Computed values

According to HSE06 on r2SCAN geometries, an O atom (bonded to 3 Ga; 2.82 Å from the defect) at an O vacancy holding one H (charge -1; as H on metal; the missing O was bonded to 2 Ga and 1 Zn; nearest metals Ga at 1.6 Å, Zn at 1.8 Å, Ga at 3.1 Å, Zn at 3.4 Å and Ga at 3.5 Å) in non-crystalline Ga-Zn oxide of metal composition Ga:Zn = 2:1 (remark: such values missed their lab check; a learned potential made the glass; metals trap two of the electrons) has a ¹⁷O quadrupolar coupling constant C_Q of 4.88 MHz.
According to r2SCAN, an O atom (bonded to 3 In and 1 Zn; 2.55 Å from the defect) at an O vacancy holding one H (charge +1; as H on metal; the missing O was bonded to 2 In and 1 Ga; nearest metals In at 1.9 Å, In at 2.1 Å, Ga at 2.7 Å, Ga at 3.1 Å and Ga at 3.4 Å) in a-InGaZnO (In:Ga:Zn = 3:2:1) (remark: such values missed their lab check; a learned potential made the glass; the sign means little, as η is near 1) has a ¹⁷O quadrupolar coupling constant C_Q of -2.19 MHz and an asymmetry η_Q of the quadrupole coupling tensor of 0.94.
At the r2SCAN level, an O atom (bonded to 1 In and 3 Ga; to 1 In and 2 Ga without the defect; 3.00 Å from the defect) at an O vacancy (charge 0; the missing O was bonded to 2 In and 2 Ga; nearest metals In at 1.9 Å, Ga at 1.9 Å, Ga at 2.4 Å, In at 2.4 Å and In at 3.6 Å) in a-InGaZnO (In:Ga:Zn = 2:3:1) (remark: such values missed their lab check; a learned potential made the glass) shows a ¹⁷O quadrupolar coupling constant C_Q of 4.38 MHz and an asymmetry η_Q of the quadrupole coupling tensor of 0.79.
According to r2SCAN, an O atom (bonded to 4 In; 2.54 Å from the defect) at an O vacancy (charge 0; the missing O was bonded to 4 In; nearest metals In at 1.7 Å, In at 2.0 Å, In at 2.5 Å, In at 2.9 Å and Zn at 3.7 Å) in a-InGaZnO (In:Ga:Zn = 10:1:1) (remark: such values missed their lab check; a learned potential made the glass; the sign means little, as η is near 1) has a ¹⁷O quadrupolar coupling constant C_Q of -1.78 MHz and an asymmetry η_Q of the quadrupole coupling tensor of 0.95.
According to HSE06 on r2SCAN geometries, an O atom (bonded to 1 In and 2 Ga; to 2 In and 2 Ga without the defect; 2.64 Å from the defect) at an O vacancy holding two H (charge +2; as one H on metal and a hydroxyl; the missing O was bonded to 1 In and 2 Ga; nearest metals Ga at 1.8 Å, Ga at 2.0 Å, In at 2.6 Å, In at 3.3 Å and In at 3.3 Å) in non-crystalline In-Ga oxide of metal composition In:Ga = 2:1 (remark: such values missed their lab check; a learned potential made the glass; includes a lasting rearrangement of the glass) has a ¹⁷O quadrupolar coupling constant C_Q of 4.28 MHz.
According to r2SCAN, an O atom (bonded to 3 In and 1 Ga; 2.47 Å from the defect) at interstitial H (charge +1; as a hydroxyl; nearest metals Ga at 2.5 Å, In at 2.5 Å, In at 2.6 Å, In at 2.6 Å and In at 3.1 Å) in non-crystalline In-Ga oxide of metal composition In:Ga = 3:1 (remark: such values missed their lab check; a learned potential made the glass) has a ¹⁷O quadrupolar coupling constant C_Q of -2.75 MHz and an asymmetry η_Q of the quadrupole coupling tensor of 0.70.
At the HSE06 on r2SCAN geometries level, an O atom (bonded to 3 In and 1 Zn at 1.98 to 2.25 Å) in a-InGaZnO (In:Ga:Zn = 5:1:6) (defect-free, quenched sample 7) (remark: such values missed their lab check; a learned potential made the glass) shows a ¹⁷O quadrupolar coupling constant C_Q of 2.15 MHz.
According to r2SCAN, an O atom (bonded to 1 Ga and 3 Zn at 1.84 to 2.14 Å) (the lower in coupling of 2 such) in non-crystalline Ga-Zn oxide of metal composition Ga:Zn = 1:5 (defect-free, quenched sample 3) (remark: such values missed their lab check; a learned potential made the glass; the sign means little, as η is near 1) has a ¹⁷O quadrupolar coupling constant C_Q of -2.39 MHz and an asymmetry η_Q of the quadrupole coupling tensor of 0.94.
According to LAK on r2SCAN geometries, an O atom (bonded to 1 In and 2 Ga; 3.60 Å from the defect) at interstitial H (charge -1; as a hydroxyl; nearest metals Ga at 2.4 Å, Ga at 2.5 Å, In at 2.6 Å, Ga at 3.0 Å and Ga at 3.1 Å) in amorphous In-Ga oxide (In:Ga = 1:5) (remark: such values missed their lab check; a learned potential made the glass; metals trap two of the electrons, and in HSE06 such forms are almost never as stable as charge +1) has a ¹⁷O quadrupolar coupling constant C_Q of 5.80 MHz.
According to LAK on r2SCAN geometries, an O atom (bonded to 3 In and 2 Zn; 2.73 Å from the defect) at interstitial H (charge -1; as H on metal; nearest metals Ga at 1.6 Å, In at 2.0 Å, In at 3.1 Å, In at 3.3 Å and In at 3.4 Å) in a-InGaZnO (In:Ga:Zn = 4:1:1) (remark: such values missed their lab check; a learned potential made the glass; usually not the lowest form at this charge; includes a lasting rearrangement of the glass) has a ¹⁷O quadrupolar coupling constant C_Q of -2.27 MHz.
At the r2SCAN level, an O atom (bonded to 2 In and 1 Ga; 3.69 Å from the defect) at an O vacancy holding one H (charge -1; as H on metal; the missing O was bonded to 1 In and 3 Ga; nearest metals Ga at 1.4 Å, Ga at 2.0 Å, Ga at 2.3 Å, In at 3.1 Å and Ga at 3.3 Å) in non-crystalline In-Ga oxide of metal composition In:Ga = 1:2 (remark: such values missed their lab check; a learned potential made the glass; metals trap two of the electrons, and in HSE06 such forms are almost never as stable as charge +1) shows a ¹⁷O quadrupolar coupling constant C_Q of 5.25 MHz and an asymmetry η_Q of the quadrupole coupling tensor of 0.17.
At the r2SCAN level, an O atom (bonded to 2 Ga and 1 Zn; 3.06 Å from the defect) (the higher in coupling of 2 such) at interstitial H (charge +1; as a hydroxyl; nearest metals Zn at 2.4 Å, Zn at 2.5 Å, Ga at 2.6 Å, Zn at 2.7 Å and Ga at 3.4 Å) in non-crystalline Ga-Zn oxide of metal composition Ga:Zn = 1:2 (remark: such values missed their lab check; a learned potential made the glass; includes a lasting rearrangement of the glass) shows a ¹⁷O quadrupolar coupling constant C_Q of 6.31 MHz and an asymmetry η_Q of the quadrupole coupling tensor of 0.32.
According to HSE06 on r2SCAN geometries, an O atom (bonded to 2 In, 1 Ga and 1 Zn; 2.74 Å from the defect) at an O vacancy holding one H (charge +1; as H on metal; the missing O was bonded to 1 In and 2 Ga; nearest metals Ga at 1.7 Å, Ga at 2.2 Å, In at 2.3 Å, In at 3.0 Å and Zn at 3.4 Å) in a-InGaZnO (In:Ga:Zn = 2:1:1) (remark: such values missed their lab check; a learned potential made the glass) has a ¹⁷O quadrupolar coupling constant C_Q of -2.01 MHz.
At the HSE06 on r2SCAN geometries level, an O atom (bonded to 3 Ga; 3.80 Å from the defect) at interstitial H (charge -1; as a hydroxyl; nearest metals Ga at 2.4 Å, Ga at 2.5 Å, Ga at 2.7 Å, Ga at 2.9 Å and Ga at 3.2 Å) in amorphous-phase Ga₂O₃ (remark: such values missed their lab check; a learned potential made the glass; metals trap two of the electrons; includes a lasting rearrangement of the glass) shows a ¹⁷O quadrupolar coupling constant C_Q of 5.24 MHz.
According to HSE06 on r2SCAN geometries, an O atom (bonded to 1 In and 3 Zn; 3.10 Å from the defect) at an O vacancy holding two H (charge +2; as one H on metal and a hydroxyl; the missing O was bonded to 2 In and 1 Zn; nearest metals Zn at 1.9 Å, In at 2.0 Å, In at 2.0 Å, In at 3.2 Å and Zn at 3.9 Å) in non-crystalline In-Zn oxide of metal composition In:Zn = 1:2 (remark: such values missed their lab check; a learned potential made the glass) has a ¹⁷O quadrupolar coupling constant C_Q of 2.77 MHz.
At the LAK on r2SCAN geometries level, an O atom (bonded to 3 In and 1 Zn; 3.91 Å from the defect) at an O vacancy (charge +2; the missing O was bonded to 4 In; nearest metals In at 2.3 Å, In at 2.7 Å, In at 2.7 Å, In at 2.9 Å and In at 3.5 Å) in non-crystalline In-Zn oxide of metal composition In:Zn = 5:1 (remark: such values missed their lab check; a learned potential made the glass; includes a lasting rearrangement of the glass) shows a ¹⁷O quadrupolar coupling constant C_Q of 2.25 MHz.
According to HSE06 on r2SCAN geometries, an O atom (bonded to 2 Ga and 1 Zn at 1.83 to 1.93 Å) in a-InGaZnO (In:Ga:Zn = 1:2:1) (defect-free, quenched sample 7) (remark: such values missed their lab check; a learned potential made the glass) has a ¹⁷O quadrupolar coupling constant C_Q of 5.84 MHz.
At the r2SCAN level, an O atom (bonded to 2 Ga and 1 Zn; 2.96 Å from the defect) at an O vacancy (charge 0; the missing O was bonded to 2 Ga and 1 Zn; nearest metals Ga at 1.6 Å, Zn at 1.7 Å, Ga at 2.8 Å, Zn at 3.0 Å and Ga at 3.2 Å) in amorphous Ga-Zn oxide (Ga:Zn = 1:1) (remark: such values missed their lab check; a learned potential made the glass) shows a ¹⁷O quadrupolar coupling constant C_Q of 5.00 MHz and an asymmetry η_Q of the quadrupole coupling tensor of 0.49.
At the HSE06 on r2SCAN geometries level, an O atom (bonded to 4 In; 3.23 Å from the defect) at an O vacancy with one H 2.9 Å away (charge -1; as H on metal; the missing O was bonded to 2 In, 1 Ga and 1 Zn; the metals nearest to the vacant site are Ga at 1.4 Å, In at 2.0 Å, In at 2.2 Å, Zn at 2.4 Å and Ga at 3.2 Å) in a-InGaZnO (In:Ga:Zn = 3:1:1) (remark: such values missed their lab check; a learned potential made the glass; the structure isn't a minimum in HSE06; it may ionize in a larger cell; metals trap two of the electrons, and in HSE06 such forms are almost never as stable as charge +1) shows a ¹⁷O quadrupolar coupling constant C_Q of -2.76 MHz.
At the r2SCAN level, an O atom (bonded to 1 In and 2 Ga; 3.05 Å from the defect) at interstitial H (charge +1; as a hydroxyl; nearest metals Ga at 2.5 Å, In at 2.6 Å, Ga at 2.6 Å, Ga at 2.7 Å and In at 2.8 Å) in non-crystalline In-Ga oxide of metal composition In:Ga = 1:1 (remark: such values missed their lab check; a learned potential made the glass; includes a lasting rearrangement of the glass) shows a ¹⁷O quadrupolar coupling constant C_Q of 5.79 MHz and an asymmetry η_Q of the quadrupole coupling tensor of 0.34.
According to LAK on r2SCAN geometries, an O atom (bonded to 4 Zn; 3.35 Å from the defect) at an O vacancy holding two H (charge +2; as one H on metal and a hydroxyl; the missing O was bonded to 2 In and 2 Zn; nearest metals In at 2.1 Å, In at 2.2 Å, Zn at 2.6 Å, Zn at 3.1 Å and Zn at 3.2 Å) in a-InGaZnO (In:Ga:Zn = 2:1:3) (remark: such values missed their lab check; a learned potential made the glass) has a ¹⁷O quadrupolar coupling constant C_Q of -2.46 MHz.
At the HSE06 on r2SCAN geometries level, an O atom (neighbours Ga at 1.91 Å (which has 5 O), Zn at 2.12 Å (4 O), In at 2.12 Å (5 O), In at 2.37 Å (6 O); 2.41 Å from the defect) at an O vacancy (charge +2; the missing O was bonded to 2 Ga and 1 Zn; nearest metals Ga at 1.9 Å, Zn at 2.1 Å, Ga at 2.6 Å, Ga at 3.4 Å and Ga at 3.4 Å) in a-InGaZnO (In:Ga:Zn = 1:4:1) (remark: such values missed their lab check; a learned potential made the glass; includes a lasting rearrangement of the glass) shows a ¹⁷O quadrupolar coupling constant C_Q of 2.75 MHz and an asymmetry η_Q of the quadrupole coupling tensor of 0.44.
According to r2SCAN, an O atom (bonded to 2 In and 2 Zn at 1.97 to 2.37 Å) in a-InGaZnO (In:Ga:Zn = 1:3:6) (defect-free, quenched sample 6) (remark: such values missed their lab check; a learned potential made the glass) has a ¹⁷O quadrupolar coupling constant C_Q of -1.68 MHz and an asymmetry η_Q of the quadrupole coupling tensor of 0.56.
At the r2SCAN level, an O atom (bonded to 2 Ga and 2 Zn; to 3 Ga without the defect; 2.52 Å from the defect) at an O vacancy (charge +2; the missing O was bonded to 2 Ga and 1 Zn; nearest metals Zn at 2.2 Å, Ga at 2.4 Å, Ga at 2.9 Å, Zn at 3.3 Å and Ga at 3.3 Å) in non-crystalline Ga-Zn oxide of metal composition Ga:Zn = 5:1 (remark: such values missed their lab check; a learned potential made the glass; includes a lasting rearrangement of the glass) shows a ¹⁷O quadrupolar coupling constant C_Q of 4.31 MHz and an asymmetry η_Q of the quadrupole coupling tensor of 0.27.